Simulation summary

r2SCAN gives the (110) facet of HfZr4N (P-1, No. 2) (t_film = 11.1 Å) a density of states within about 0.2 eV of the Fermi energy of 0.901 states/eV per atom.
HSE06 gives a neutral Ge vacancy (next to 4 Sn) in SnGe (P-4m2) (32-atom cell) a density of states within about 0.4 eV of the Fermi energy of 0.181 states/eV per atom.
MACE-MPA-0 (machine-learned potential) gives Ag substituting for Pd (site 2 of 2) in BaPd3Ge (Imma) (1 in 18) a substitution energy E_sub of 0.62 eV.
SevenNet-l3i5 (machine-learned potential) gives Ta2Co2AlSb (I-42d) (remark: without LO-TO splitting) a maximum zone-center phonon frequency (no LO-TO splitting) of 306 1/cm.